Calculated properties

GeOF2 in No. 62 by r2SCAN+rVV10 => net spin moment 0.00 Bohr magnetons per atom
HgBi2O4 in No. 14 by r2SCAN+D4 => mean atomic volume 17.9 Å³ per atom